r²SCANh gives Li7P3S11 (space group P-1) a formation energy of -1.0 eV/atom.
r2SCAN gives tetragonal Ru2Pr3O8 (space group P4/mmm) a density of 6.68 g/cm³ and an energy above competing phases of 65 meV/atom.